First-principles data

* CH3C(CH3)N* on Al/Cu-terminated η2-CuAl(001), Miller indices in the b < c < a setting: rev-vdW-DF2 shortest N-Al distance (adsorbate N, surface Al) 2.00 Å, C–C bond length in the adsorbate 1.50 Å, r(C–N) within the adsorbate 1.29 Å
* N2O adsorbed on bare Al(111), coverage 0.91 per nm², intact: r2SCAN+rVV10 (remark: at best metastable, as a reacted form is lower in r2SCAN+rVV10) shortest adsorbate–surface N–Al distance 1.95 Å, shortest adsorbate–surface O–Al distance 1.91 Å, largest Δd(N-N) on adsorption 0.215 Å, largest change in d(N–O) from the free to the adsorbed molecule 0.126 Å